First-principles data

[r2SCAN+U] VHfCrO6 [P4_2nm]: Cr 3d PDOS per atom integrated over occupied states = 4.0, DOS-weighted average of E − E_VBM over occupied Cr 3d states = -2.43 eV, Hf 5d PDOS per atom integrated over occupied states = 1.6, DOS-weighted average of E − E_VBM over occupied Hf 5d states = -4.27 eV, V 3d PDOS per atom integrated over occupied states = 2.8, DOS-weighted average of E − E_VBM over occupied V 3d states = -4.51 eV
[DFT (r2SCAN)] InRh2Si [Pmmn]: Rh 4d PDOS per atom integrated over occupied states = 8.4, mean energy of the filled rhodium 4d states measured from the Fermi level = -2.75 eV, In 5s PDOS per atom integrated over occupied states = 1.2, mean energy of the filled indium 5s states measured from the Fermi level = -5.54 eV, In 5p PDOS per atom integrated over occupied states = 1.9, mean energy of the filled indium 5p states measured from the Fermi level = -3.14 eV
[DFT (r2SCAN)] WGaAcO6 [P312]: Ga 4s PDOS per atom integrated over occupied states = 0.5, DOS-weighted average of E − E_VBM over occupied Ga 4s states = -5.27 eV, Ga 4p PDOS per atom integrated over occupied states = 0.7, DOS-weighted average of E − E_VBM over occupied Ga 4p states = -3.60 eV, Ac 6d PDOS per atom integrated over occupied states = 0.9, DOS-weighted average of E − E_VBM over occupied Ac 6d states = -2.65 eV
[DFT (r2SCAN)] Ca3Sn4 [Immm]: Sn 5s PDOS per atom integrated over occupied states = 1.6, mean energy of the filled tin 5s states measured from the Fermi level = -7.59 eV, Sn 5p PDOS per atom integrated over occupied states = 3.4, mean energy of the filled tin 5p states measured from the Fermi level = -2.52 eV